DFT results

Crystal; System; Method; Remark; Thermochemical threshold energy at 0 K [eV]
dissociative electron attachment to gas-phase CF2ClBr yielding Cl⁻ and CF2Br; -; ωB97M-V//ωB97X-D3(BJ); not checked against measurements; -0.10
the gas-phase dissociative electron attachment e⁻ + PCl5 → PCl4⁻ + Cl; -; B2GP-PLYP-D3(BJ)//ωB97X-D3(BJ); not checked against measurements; -1.38
dissociative electron capture by gaseous Bi(SiH3)2 to form the Bi(SiH3)⁻ anion and neutral SiH3; -; ωB97M-V//ωB97X-D3(BJ); not checked against measurements; 0.42
dissociative electron capture by gaseous MgH(OH) to form the MgH⁻ anion and neutral OH; -; PBE0-D3(BJ)//ωB97X-D3(BJ); not checked against measurements; 3.70
ion-pair production in the gas phase (e + SnH2(OH)2 → SnH2(OH)⁺ + OH⁻ + e); -; r2SCAN-D4//ωB97X-D3(BJ); not checked against measurements; 9.75
gas-phase dissociative electron attachment e⁻ + V(NEtMe)4 → V(NEtMe)3⁻ + NEtMe; -; B2GP-PLYP-D3(BJ)//ωB97X-D3(BJ); not checked against measurements; 2.72
gas-phase dissociative ionization e⁻ + GeH3(SMe) → GeH3⁺ + SMe + 2 e⁻; -; B2GP-PLYP-D3(BJ)//ωB97X-D3(BJ); not checked against measurements; 11.04
gas-phase electron-impact dissociative ionization e + RuO2F2 → RuOF2⁺ + O + 2e; -; B2GP-PLYP-D3(BJ)//ωB97X-D3(BJ); "not checked against measurements; a ground state's spin is unsure"; 14.81
dissociative electron attachment to gas-phase AlH2 yielding H⁻ and AlH; -; ωB97M-V//ωB97X-D3(BJ); not checked against measurements; 1.16
gas-phase ion-pair formation e⁻ + NiF(dmap) → NiF⁻ + dmap⁺ (rearranged) + e⁻; dmap: 1-dimethylamino-2-propoxo; B2GP-PLYP-D3(BJ)//ωB97X-D3(BJ); "not checked against measurements; a ground state's spin is unsure"; 8.07
gas-phase dissociative ionization e⁻ + ZrCpCl2 → ZrCpCl⁺ + Cl + 2 e⁻; -; CCSD(T)//ωB97X-D3(BJ); not checked against measurements; 11.54
dissociative electron attachment to gas-phase SbH3 yielding SbH2⁻ + H; -; ωB97M-V//ωB97X-D3(BJ); not checked against measurements; 1.46
the gas-phase dissociative ionization e⁻ + ZnHCl → ZnH + Cl⁺ + 2 e⁻; -; r2SCAN-D4//ωB97X-D3(BJ); not checked against measurements; 17.63
gas-phase dissociative ionization e⁻ + 2-C4F8 → CF3CFCFCF2⁺ + F + 2 e⁻; parent molecule: (E)-octafluoro-2-butene; ωB97M-V//ωB97X-D3(BJ); -; 13.21
gas-phase dissociative ionization e⁻ + Zn(Me-amd) → Zn + Me-amd⁺ (rearranged) + 2 e⁻; Me-amd: N,N'-dimethylacetamidinato; ωB97M-V//ωB97X-D3(BJ); not checked against measurements; 9.30
gas-phase dissociative ionization e⁻ + MoOCl(NEtMe) → MoOCl⁺ + NEtMe + 2 e⁻; -; PBE0-D3(BJ)//ωB97X-D3(BJ); "not checked against measurements; a ground state's spin is unsure"; 11.63
gas-phase dissociative electron attachment e⁻ + SnEt3 → SnEt2 + C2H5⁻; -; ωB97M-V//ωB97X-D3(BJ); not checked against measurements; 1.77
ion-pair production in the gas phase (e + Sn(OAc)2 → Sn(OAc)⁺ + OAc⁻ + e); -; ωB97M-V//ωB97X-D3(BJ); not checked against measurements; 7.58
gas-phase ion-pair formation e⁻ + SnMe2(OH) → SnMe2⁺ + OH⁻ + e⁻; -; CCSD(T)//ωB97X-D3(BJ); not checked against measurements; 8.82
gas-phase dissociative ionization e⁻ + Ru(allyl)Cl(CO)3 → RuCl(CO)3⁺ + allyl + 2 e⁻; -; r2SCAN-D4//ωB97X-D3(BJ); not checked against measurements; 10.41
ionizing electron–Rh(PF3)2 collision producing Rh(PF3) + PF3⁺ + 2e in the gas phase; -; B2GP-PLYP-D3(BJ)//ωB97X-D3(BJ); not checked against measurements; 12.87
dissociative ionization of gaseous TaCl2Br2 into TaClBr2 + Cl⁺ + 2 e⁻ by electron impact; -; r2SCAN-D4//ωB97X-D3(BJ); "not checked against measurements; a ground state's spin is unsure"; 17.58
the gas-phase dissociative electron attachment e⁻ + WOCl4(NHMe2) → WOCl4⁻ + HNMe2; -; B2GP-PLYP-D3(BJ)//ωB97X-D3(BJ); not checked against measurements; -2.34
dissociative ionization of gaseous GaCl(OH2) into Ga(OH2) + Cl⁺ + 2 e⁻ by electron impact; -; r2SCAN-D4//ωB97X-D3(BJ); not checked against measurements; 17.91
gas-phase dissociative ionization e⁻ + C6HF5 → C6HF4⁺ (SMILES Fc1[c]cc(F)c(F)c1F) + F + 2 e⁻; parent molecule: pentafluorobenzene; PBE0-D3(BJ)//ωB97X-D3(BJ); -; 14.61
the gas-phase ion-pair formation e⁻ + AlCl(NH2)2 → Al(NH2)2⁺ + Cl⁻ + e⁻; -; CCSD(T)//ωB97X-D3(BJ); not checked against measurements; 8.37
gas-phase dissociative ionization e⁻ + SiH3(CH2Ph) → SiH2(CH2Ph)⁺ (rearranged) + H + 2 e⁻; -; ωB97M-V//ωB97X-D3(BJ); not checked against measurements; 10.20
gas-phase dissociative ionization e⁻ + Mo(cod) → Mo + cod⁺ + 2 e⁻; cod: 1,5-cyclooctadiene; r2SCAN-D4//ωB97X-D3(BJ); not checked against measurements; 10.03
dissociative electron attachment to gas-phase InFCl2 yielding F⁻ and InCl2; -; CCSD(T)//ωB97X-D3(BJ); not checked against measurements; 1.20
gas-phase electron-impact dissociative ionization e + WBr6 → WBr5⁺ + Br + 2e; -; B2GP-PLYP-D3(BJ)//ωB97X-D3(BJ); not checked against measurements; 9.68
the gas-phase ion-pair formation e⁻ + OsO → Os⁺ + O⁻ + e⁻; -; PBE0-D3(BJ)//ωB97X-D3(BJ); "not checked against measurements; a ground state's spin is unsure; lacks the spin-orbit correction"; 11.80
gas-phase dissociative ionization e⁻ + SiH3(NEt2) → SiH2(NEt2)⁺ + H + 2 e⁻; -; r2SCAN-D4//ωB97X-D3(BJ); not checked against measurements; 9.80